According to PBEsol on HSE06 geometries, H at an interstitial site next to H at an interstitial site in hexagonal lanthana (charge -1, spin 1/2, about C2 symmetry, nucleus: La with 7 O at 2.35 to 2.87 Å and 1 H at 2.66 Å, 4.78 Å from the atom with the most spin, mean of 2 alike) (remark: this charge is never the stable one; the isotropic part lacks core polarization) has a ¹³⁹La isotropic hyperfine coupling constant of 25.1 MHz and an anisotropic ¹³⁹La hyperfine coupling constant b (A∥ = a + 2b) of 4.23 MHz.